First-principles data

Q: What does DFT-r2SCAN give for RbLiBa2Cl6 in P4/mmm (at 3 GPa)?
A: The computed smallest direct gap is 4.503 eV.

Q: What does DFT-PBEsol give for ZrRuN2 in R-3m, #166 (+2% biaxial strain parallel to (0001))?
A: The computed smallest direct gap is 0.745 eV.

Q: What does HSE03 give for CSi9 in I-4, #82 (under +4.5% shear between [100] and [001])?
A: The computed smallest direct gap is 1.363 eV.

Q: What does DFT-r2SCAN give for In2GaAlO6 in P-6m2, #187 (under +3% shear between [0001] and [11-20])?
A: The computed smallest direct gap is 2.474 eV.